Computed values

- Lu6WO12 [R-3], negative charge carriers (e⁻): r2SCAN + SOC (remark: The electrons are so heavy that they may hop rather than move in bands, which the calculation assumes) Seebeck coefficient S at T = 600 K and doping concentration 1e+18 cm⁻³ -768 μV/K, Seebeck coefficient S at T = 600 K and doping concentration 1e+19 cm⁻³ -570 μV/K, Seebeck coefficient S at T = 600 K and doping concentration 1e+20 cm⁻³ -370 μV/K, Seebeck coefficient S at T = 600 K and doping concentration 1e+21 cm⁻³ -166 μV/K
- Mg7Si8O22(O2) [C2/m], valence-band holes: r2SCAN + SOC (remark: The holes are so heavy that they may hop rather than move in bands, which the calculation assumes) Seebeck coefficient S at T = 600 K and doping concentration 1e+18 cm⁻³ 723 μV/K, Seebeck coefficient S at T = 600 K and doping concentration 1e+19 cm⁻³ 525 μV/K, Seebeck coefficient S at T = 600 K and doping concentration 1e+20 cm⁻³ 325 μV/K, Seebeck coefficient S at T = 600 K and doping concentration 1e+21 cm⁻³ 106 μV/K
- B2AsP [I-42d], negative charge carriers (e⁻): r2SCAN + SOC Seebeck coefficient S at T = 600 K and doping concentration 1e+18 cm⁻³ -598 μV/K, Seebeck coefficient S at T = 600 K and doping concentration 1e+19 cm⁻³ -402 μV/K, Seebeck coefficient S at T = 600 K and doping concentration 1e+20 cm⁻³ -217 μV/K, Seebeck coefficient S at T = 600 K and doping concentration 1e+21 cm⁻³ -79 μV/K
- LaV3O9 [C2221], valence-band holes: r2SCAN + SOC Seebeck coefficient S at T = 600 K and doping concentration 1e+18 cm⁻³ 763 μV/K, Seebeck coefficient S at T = 600 K and doping concentration 1e+19 cm⁻³ 564 μV/K, Seebeck coefficient S at T = 600 K and doping concentration 1e+20 cm⁻³ 365 μV/K, Seebeck coefficient S at T = 600 K and doping concentration 1e+21 cm⁻³ 163 μV/K
- La3Au3Bi4 [I-43d], negative charge carriers (e⁻): HSE06 + SOC Seebeck coefficient S at T = 600 K and doping concentration 1e+18 cm⁻³ -406 μV/K, Seebeck coefficient S at T = 600 K and doping concentration 1e+19 cm⁻³ -375 μV/K, Seebeck coefficient S at T = 600 K and doping concentration 1e+20 cm⁻³ -197 μV/K, Seebeck coefficient S at T = 600 K and doping concentration 1e+21 cm⁻³ -62 μV/K
- RbAlAs2O7 [P-1], valence-band holes: r2SCAN + SOC (remark: The holes are so heavy that they may hop rather than move in bands, which the calculation assumes) Seebeck coefficient S at T = 600 K and doping concentration 1e+18 cm⁻³ 765 μV/K, Seebeck coefficient S at T = 600 K and doping concentration 1e+19 cm⁻³ 567 μV/K, Seebeck coefficient S at T = 600 K and doping concentration 1e+20 cm⁻³ 368 μV/K, Seebeck coefficient S at T = 600 K and doping concentration 1e+21 cm⁻³ 166 μV/K
- C-type Tm2Si2O7, valence-band holes: r2SCAN + SOC Seebeck coefficient S at T = 600 K and doping concentration 1e+18 cm⁻³ 799 μV/K, Seebeck coefficient S at T = 600 K and doping concentration 1e+19 cm⁻³ 600 μV/K, Seebeck coefficient S at T = 600 K and doping concentration 1e+20 cm⁻³ 403 μV/K, Seebeck coefficient S at T = 600 K and doping concentration 1e+21 cm⁻³ 215 μV/K
- SrMgGe [Pnma], valence-band holes: HSE06 + SOC Seebeck coefficient S at T = 600 K and doping concentration 1e+18 cm⁻³ 52 μV/K, Seebeck coefficient S at T = 600 K and doping concentration 1e+19 cm⁻³ 321 μV/K, Seebeck coefficient S at T = 600 K and doping concentration 1e+20 cm⁻³ 171 μV/K, Seebeck coefficient S at T = 600 K and doping concentration 1e+21 cm⁻³ 66 μV/K
- Zn3O(SO4)2 [P21/m], negative charge carriers (e⁻): HSE06 + SOC Seebeck coefficient S at T = 600 K and doping concentration 1e+18 cm⁻³ -483 μV/K, Seebeck coefficient S at T = 600 K and doping concentration 1e+19 cm⁻³ -288 μV/K, Seebeck coefficient S at T = 600 K and doping concentration 1e+20 cm⁻³ -116 μV/K
- Ag3PO4 [C2/c], holes: r2SCAN + SOC (remark: The undoped crystal's own electrons and holes change the coefficient by 10 μV/K or more up to 10¹⁸ per cm³ at 600 K and up to 10¹⁹ at 900 K, and the second set's often at heavier doping and lower temperature too. Those values, of which some even have their sign reversed, hang on the gap, and on giving electrons and holes the same relaxation time. r2SCAN usually makes a gap too narrow. HSE06 gives these bands a gap of 1.76 eV) Seebeck coefficient S at T = 600 K and doping concentration 1e+18 cm⁻³ 673 μV/K, Seebeck coefficient S at T = 600 K and doping concentration 1e+19 cm⁻³ 510 μV/K, Seebeck coefficient S at T = 600 K and doping concentration 1e+20 cm⁻³ 314 μV/K, Seebeck coefficient S at T = 600 K and doping concentration 1e+21 cm⁻³ 127 μV/K
- Ca2Sb [I4/mmm], valence-band holes: HSE06 + SOC Seebeck coefficient S at T = 600 K and doping concentration 1e+18 cm⁻³ -132 μV/K, Seebeck coefficient S at T = 600 K and doping concentration 1e+19 cm⁻³ 297 μV/K, Seebeck coefficient S at T = 600 K and doping concentration 1e+20 cm⁻³ 309 μV/K, Seebeck coefficient S at T = 600 K and doping concentration 1e+21 cm⁻³ 129 μV/K
- C6H10N3O6PZn [P-1], valence-band holes: HSE06 + SOC (remark: The holes are so heavy that they may hop rather than move in bands, which the calculation assumes) Seebeck coefficient S at T = 600 K and doping concentration 1e+18 cm⁻³ 754 μV/K, Seebeck coefficient S at T = 600 K and doping concentration 1e+19 cm⁻³ 556 μV/K, Seebeck coefficient S at T = 600 K and doping concentration 1e+20 cm⁻³ 357 μV/K, Seebeck coefficient S at T = 600 K and doping concentration 1e+21 cm⁻³ 150 μV/K
- CaZnAs [C2/m], negative charge carriers (e⁻): r2SCAN + SOC (remark: The undoped crystal's own electrons and holes change the coefficient by 10 μV/K or more up to 10¹⁸ per cm³ at 600 K and up to 10¹⁹ at 900 K, and the second set's often at heavier doping and lower temperature too. Those values hang on the gap, and on giving electrons and holes the same relaxation time. r2SCAN usually makes a gap too narrow. HSE06 gives these bands a gap of 0.77 eV) Seebeck coefficient S at T = 600 K and doping concentration 1e+18 cm⁻³ -527 μV/K, Seebeck coefficient S at T = 600 K and doping concentration 1e+19 cm⁻³ -355 μV/K, Seebeck coefficient S at T = 600 K and doping concentration 1e+20 cm⁻³ -194 μV/K, Seebeck coefficient S at T = 600 K and doping concentration 1e+21 cm⁻³ -119 μV/K
- K3SiTe3 [C2/m], electrons: r2SCAN + SOC Seebeck coefficient S at T = 600 K and doping concentration 1e+18 cm⁻³ -590 μV/K, Seebeck coefficient S at T = 600 K and doping concentration 1e+19 cm⁻³ -392 μV/K, Seebeck coefficient S at T = 600 K and doping concentration 1e+20 cm⁻³ -205 μV/K, Seebeck coefficient S at T = 600 K and doping concentration 1e+21 cm⁻³ -58 μV/K
- cryolite-type K3YF6 [P21/c], negative charge carriers (e⁻): HSE06 + SOC Seebeck coefficient S at T = 600 K and doping concentration 1e+18 cm⁻³ -512 μV/K, Seebeck coefficient S at T = 600 K and doping concentration 1e+19 cm⁻³ -316 μV/K, Seebeck coefficient S at T = 600 K and doping concentration 1e+20 cm⁻³ -138 μV/K
- Na3AlAs2 [Ibam], electrons: r2SCAN + SOC Seebeck coefficient S at T = 600 K and doping concentration 1e+18 cm⁻³ -412 μV/K, Seebeck coefficient S at T = 600 K and doping concentration 1e+19 cm⁻³ -236 μV/K, Seebeck coefficient S at T = 600 K and doping concentration 1e+20 cm⁻³ -136 μV/K
- BaInAsO [Pmc21], electrons: HSE06 + SOC Seebeck coefficient S at T = 600 K and doping concentration 1e+18 cm⁻³ -437 μV/K, Seebeck coefficient S at T = 600 K and doping concentration 1e+19 cm⁻³ -245 μV/K, Seebeck coefficient S at T = 600 K and doping concentration 1e+20 cm⁻³ -92 μV/K
- CaZnAsF [P4/nmm], valence-band holes: HSE06 + SOC Seebeck coefficient S at T = 600 K and doping concentration 1e+18 cm⁻³ 686 μV/K, Seebeck coefficient S at T = 600 K and doping concentration 1e+19 cm⁻³ 488 μV/K, Seebeck coefficient S at T = 600 K and doping concentration 1e+20 cm⁻³ 294 μV/K, Seebeck coefficient S at T = 600 K and doping concentration 1e+21 cm⁻³ 108 μV/K
- Ag3SbO4 [P4122], negative charge carriers (e⁻): HSE06 + SOC Seebeck coefficient S at T = 600 K and doping concentration 1e+18 cm⁻³ -450 μV/K, Seebeck coefficient S at T = 600 K and doping concentration 1e+19 cm⁻³ -257 μV/K, Seebeck coefficient S at T = 600 K and doping concentration 1e+20 cm⁻³ -95 μV/K
- InP4N7 [Pmn21], electrons: r2SCAN + SOC Seebeck coefficient S at T = 600 K and doping concentration 1e+18 cm⁻³ -711 μV/K, Seebeck coefficient S at T = 600 K and doping concentration 1e+19 cm⁻³ -514 μV/K, Seebeck coefficient S at T = 600 K and doping concentration 1e+20 cm⁻³ -322 μV/K, Seebeck coefficient S at T = 600 K and doping concentration 1e+21 cm⁻³ -147 μV/K
- As5Te7I [Cm], valence-band holes: r2SCAN + SOC (remark: The undoped crystal's own electrons and holes change the coefficient by 10 μV/K or more up to 10¹⁹ per cm³ at 600 K and up to 10²⁰ at 900 K, and the second set's often at heavier doping and lower temperature too. Those values, of which some even have their sign reversed, hang on the gap, and on giving electrons and holes the same relaxation time. r2SCAN usually makes a gap too narrow. HSE06 gives these bands a gap of 0.57 eV) Seebeck coefficient S at T = 600 K and doping concentration 1e+18 cm⁻³ -157 μV/K, Seebeck coefficient S at T = 600 K and doping concentration 1e+19 cm⁻³ 250 μV/K, Seebeck coefficient S at T = 600 K and doping concentration 1e+20 cm⁻³ 237 μV/K, Seebeck coefficient S at T = 600 K and doping concentration 1e+21 cm⁻³ 65 μV/K
- hambergite (Be2(BO3)(OH)), valence-band holes: HSE06 + SOC Seebeck coefficient S at T = 600 K and doping concentration 1e+18 cm⁻³ 719 μV/K, Seebeck coefficient S at T = 600 K and doping concentration 1e+19 cm⁻³ 520 μV/K, Seebeck coefficient S at T = 600 K and doping concentration 1e+20 cm⁻³ 323 μV/K, Seebeck coefficient S at T = 600 K and doping concentration 1e+21 cm⁻³ 137 μV/K
- monoclinic ZnMoO4, valence-band holes: r2SCAN + SOC Seebeck coefficient S at T = 600 K and doping concentration 1e+18 cm⁻³ 815 μV/K, Seebeck coefficient S at T = 600 K and doping concentration 1e+19 cm⁻³ 617 μV/K, Seebeck coefficient S at T = 600 K and doping concentration 1e+20 cm⁻³ 418 μV/K, Seebeck coefficient S at T = 600 K and doping concentration 1e+21 cm⁻³ 221 μV/K
- Ca3N2 [R-3c], electrons: HSE06 + SOC Seebeck coefficient S at T = 600 K and doping concentration 1e+18 cm⁻³ -426 μV/K, Seebeck coefficient S at T = 600 K and doping concentration 1e+19 cm⁻³ -234 μV/K, Seebeck coefficient S at T = 600 K and doping concentration 1e+20 cm⁻³ -83 μV/K